Calculated properties

compound  method  log10 gate leakage [A/cm²]
TiC/HfO2 (2.8 nm)/SiO2 (0.4 nm) stack with 3 Ta in the cap plane, 3 vacancies in the oxygen plane and 4 vacancies in the contact plane  Tsu-Esaki tunnelling with the PBEsol/HSE06 barrier and PBEsol band mass  -7.83